{"compound": "Pt2AuAg", "space_group": "P2/m", "system": "gallium substituting for gold (Ga_Au), x_Ga = 25%", "method": "PBE", "density of states within about 0.4 eV of the Fermi level [states/eV per atom]": 0.478}
{"compound": "Ga3SbAs2", "space_group": "P3m1", "system": "Ge substituting for Sb (site 1 of 2), 25% Ge", "method": "r2SCAN+rVV10", "computed gap between filled and empty levels [eV]": 0.000}
{"compound": "NbSi5C6", "space_group": "P3m1", "system": "boron substituting for carbon (B_C) (site 3 of 6), x_B = 4.17%", "method": "PBE", "density of states within about 0.4 eV of the Fermi level [states/eV per atom]": 0.164}
{"compound": "Sn4S5TeSe2", "space_group": "Cm", "method": "PBEsol", "volume [Å³/atom]": 25}
{"compound": "delafossite PtCoO2", "system": "nitrogen substituting for oxygen (N_O), x_N = 7.14%", "method": "PBEsol", "lattice constant a [Å]": 2.799, "lattice constant c [Å]": 17.79, "mean distance from the doped site to its 4 nearest neighbours [Å]": 1.864, "change in volume per atom [%]": -0.239}
{"compound": "In5P4As", "space_group": "R3m", "system": "(11-20) surface plane, 6.4 Å slab", "method": "PBE", "electron affinity [eV]": 4.5}
{"compound": "monoclinic hafnium(IV) oxide", "system": "(001) surface plane, 10.3 Å slab", "experiment": "HfO2 (phase not stated): electron affinity 2.5 eV", "method": "PBEsol", "electron affinity [eV]": 3.4}
{"compound": "Sr2ZnWO6", "space_group": "P21/c", "method": "PBEsol", "shortest distance between two atoms [Å]": 1.924}
{"compound": "copper(I) tetrathiophosphate (Cu3PS4)", "space_group": "Pmn2_1", "system": "neutral vacant copper site (Va_Cu) (site 2 of 2), 32-site supercell", "method": "r²SCAN", "mean outward shift of the defect site's first shell of neighbours [Å]": -0.022, "largest shift of a host atom [Å]": 0.110}
{"compound": "GeSi3", "space_group": "R-3", "system": "neutral vacant germanium site (Va_Ge), Ge-rich case, periodic cell with 32 atoms", "method": "r²SCAN", "remark": "doubtful: it includes the strain energy of another functional's geometry", "formation energy [eV]": 2.4}
{"compound": "TiGe2O6", "space_group": "C2", "system": "(001) surface plane, 5.9 Å slab", "method": "HSE06", "computed smallest direct gap [eV]": 4.501}
{"compound": "ZrTiPt2Si4", "space_group": "Pm", "method": "PBE", "formation energy [eV/atom]": -0.5}